DFT results

| Compound | Space group | Functional | ⟨V_Bader⟩(Sr) [Å³] | ⟨V_Bader⟩(Ni) [Å³] | ⟨V_Bader⟩(Pt) [Å³] | ⟨V_Bader⟩(Ga) [Å³] |
|---|---|---|---|---|---|---|
| SrNiPt2Ga4 | No. 166 | r²SCAN | 20.1 | 12.0 | 23.9 | 15.9 |